Calculated properties

PBEsol+D3 predicts that ZnBaNF (P4/nmm) has a computed band gap of 1.47 eV.
PBE0 gives NaLaSn2O6 (P4/mmm) (at 9 GPa) a computed band gap of 4.47 eV.
LDA (VWN) predicts that KCsBr₂ (P3̄m1) (under biaxial strain of -0.75% in the (0001) plane) has a computed band gap of 3.99 eV.
HSE06 hybrid DFT predicts that HgSnSTe (R3m) (remark: doubtful: the step to a band edge, which was taken from another method's bands, may not hold here) has a computed band gap of 0.68 eV.
PBE0 predicts that HfSc₂SrO₆ (R32) has a computed band gap of 5.20 eV.
r2SCAN0 gives Nb₂O₅ (Pbam) a computed band gap of 4.87 eV. As measured, Nb2O5 (phase not stated) has a band gap of 3.4 eV (n-type).
r2SCANh predicts that CrGeTe₃ (R3̄) (using the CrSiTe₃ cell parameters) has a computed band gap of 0.79 eV. Experimentally, unstrained CrGeTe3 (R-3) has a band gap of 0.6 eV (indirect, approximate).
GW (G0W0@PBE) predicts that Al₄Te₂SeS (P3m1) has a computed band gap of 1.64 eV.